First-principles data

According to r2SCAN+rVV10, Cs2MgMn2Te4 (P42/nnm) has a calculated density of 4.76 g/cc, an energy above the lowest-energy combination of other phases of 34 meV per atom and a crystal binding energy relative to isolated atoms of 3.27 eV/atom.
At the DFT (r2SCAN) level, CuRhSe4 (P21/c) shows a calculated density of 7.09 g/cc, a crystal binding energy relative to isolated atoms of 3.58 eV/atom and a DOS at EF of 0.31 per eV per atom.
At the r2SCAN+U level, LiMn5O10 (Cm) shows a calculated density of 3.88 g/cc.
At the DFT (r2SCAN) level, AcPaO4 (Pmmn) shows a calculated density of 9.68 g/cc, an energy above the lowest-energy combination of other phases of 27 meV per atom and a crystal binding energy relative to isolated atoms of 7.43 eV/atom.
According to DFT (PBE), Mg3B5C (P-62m) has a calculated density of 2.78 g/cc, a crystal binding energy relative to isolated atoms of 4.97 eV/atom and a DOS at EF of 0.11 per eV per atom.
At the r2SCAN+rVV10 level, beryllium arsenide (I41/acd) shows a calculated density of 3.99 g/cc, an energy above the lowest-energy combination of other phases of -29 meV per atom and a crystal binding energy relative to isolated atoms of 3.73 eV/atom.
At the r2SCAN+rVV10 level, arsenic pentachloride (Pmmn) shows a calculated density of 2.55 g/cc, an energy above the lowest-energy combination of other phases of 20 meV per atom and a crystal binding energy relative to isolated atoms of 2.26 eV/atom.
At the DFT (r2SCAN) level, CsOsO3 (P-6m2) shows a calculated density of 6.69 g/cc, an energy above the lowest-energy combination of other phases of -25 meV per atom and a crystal binding energy relative to isolated atoms of 4.90 eV/atom.
According to r2SCAN+rVV10, Sr2SeBr2 (P-3m1) has a calculated density of 4.08 g/cc, an energy above the lowest-energy combination of other phases of 38 meV per atom and a crystal binding energy relative to isolated atoms of 4.28 eV/atom.
According to DFT (r2SCAN), Sr3La6Co2N9 (I4/mmm) has a calculated density of 6.08 g/cc, an energy above the lowest-energy combination of other phases of 4 meV per atom, a crystal binding energy relative to isolated atoms of 5.25 eV/atom and a DOS at EF of 0.12 per eV per atom.
At the optB86b-vdW level, AgTiTe2 (P-3m1) shows a calculated density of 7.04 g/cc, an energy above the lowest-energy combination of other phases of 153 meV per atom and a DOS at EF of 0.38 per eV per atom.
According to DFT (r2SCAN), Mg3NiAs2 (P-3m1) has a calculated density of 4.43 g/cc, an energy above the lowest-energy combination of other phases of 380 meV per atom and a crystal binding energy relative to isolated atoms of 2.87 eV/atom.
At the DFT (r2SCAN) level, Na3MgNbO5 (C2) shows a calculated density of 3.91 g/cc, an energy above the lowest-energy combination of other phases of 28 meV per atom and a crystal binding energy relative to isolated atoms of 5.07 eV/atom.
According to DFT (r2SCAN), RbBe3H7 (C2) has a calculated density of 1.69 g/cc, an energy above the lowest-energy combination of other phases of 10 meV per atom and a crystal binding energy relative to isolated atoms of 2.75 eV/atom.
At the DFT (PBE) level, LaAuTe (P-62m) shows a calculated density of 8.36 g/cc, a crystal binding energy relative to isolated atoms of 4.20 eV/atom and a DOS at EF of 0.06 per eV per atom.
According to DFT (r2SCAN), Ru2Ge3 (P-4c2) has a calculated density of 9.14 g/cc, an energy above the lowest-energy combination of other phases of 6 meV per atom and a crystal binding energy relative to isolated atoms of 5.17 eV/atom. When Ru2Ge3 (orthorhombic Ru2Ge3 type, Pbcn) is measured, the density is 9.23 g/cm³ (X-ray density).
At the DFT (r2SCAN) level, LiScSn (P63/mmc) shows a calculated density of 4.65 g/cc, a crystal binding energy relative to isolated atoms of 3.54 eV/atom and a DOS at EF of 0.423 per eV per atom.
At the r2SCAN+rVV10 level, MnSbClF4 (P-1) shows a calculated density of 4.06 g/cc, an energy above the lowest-energy combination of other phases of 39 meV per atom and a crystal binding energy relative to isolated atoms of 3.96 eV/atom.
At the r2SCAN+rVV10 level, NaMgVO4 (R-3) shows a calculated density of 2.83 g/cc, an energy above the lowest-energy combination of other phases of 18 meV per atom and a crystal binding energy relative to isolated atoms of 5.43 eV/atom.
At the DFT (r2SCAN) level, La2Ni7 (P63/mmc) shows a calculated density of 8.66 g/cc, an energy above the lowest-energy combination of other phases of -1 meV per atom, a crystal binding energy relative to isolated atoms of 4.75 eV/atom and a DOS at EF of 0.68 per eV per atom. In the lab, it shows a density of 8.36 g/cm³ (Ce2Ni7 type, X-ray density, X-ray powder diffraction).
At the DFT (r2SCAN) level, LaMgIn (P-62m) shows a calculated density of 5.36 g/cc, an energy above the lowest-energy combination of other phases of -48 meV per atom, a crystal binding energy relative to isolated atoms of 3.22 eV/atom and a DOS at EF of 0.14 per eV per atom.
At the DFT (r2SCAN) level, BaVO3 (Pm-3m) shows a calculated density of 6.44 g/cc, an energy above the lowest-energy combination of other phases of 77 meV per atom and a crystal binding energy relative to isolated atoms of 6.00 eV/atom.
At the r2SCAN+rVV10 level, KTlAu2Se4 (P4/m) shows a calculated density of 7.37 g/cc and a crystal binding energy relative to isolated atoms of 3.18 eV/atom.
At the r2SCAN+U+rVV10 level, chromium(II) fluoride (Pbca) shows a calculated density of 4.13 g/cc and an energy above the lowest-energy combination of other phases of 18 meV per atom. In experiments on CrF2 (P21/c), the density is 3.79 g/cm³ (298 K).